Compound & Symmetry & Functional & Result \\
\hline
MoVC2 & R3m & HSE06 hybrid DFT & electronic DOS in a window of about ±0.2 eV centered on the Fermi energy 0.372 states/eV per atom; average v_F 4.677 10⁵ m/s; polycrystalline shear modulus in the Voigt-Reuss-Hill approximation 230.4 GPa; Hill-averaged Young's modulus 570.6 GPa; elastic stiffness constant C11 656.8 GPa; elastic stiffness constant C12 169.6 GPa \\
Na2PbBr4 & Cmmm & PET-OMAD-S (machine-learned potential) & bulk elastic modulus 12 GPa \\